Crystal	Symmetry	Case	Functional	Formation energy [eV/atom]
tetragonal BaAg2GeS4	No. 121	-	r²SCAN	-0.93
monoclinic Y2VO5	No. 15	-	r²SCAN+U	-3.40
LuxBi1−xVO4 (x = 0.625)	No. 141	random-alloy phase	r²SCAN	-2.82
wurtzite-stannite Cu2ZnGeS4	-	-	r²SCAN	-0.56